Calculated properties

compound	space group	functional	energy of formation [eV per atom]
rhombohedral Sc₄CoPt₂Pd	R3̄m	MACE-MPA-0 (machine-learned potential)	-0.94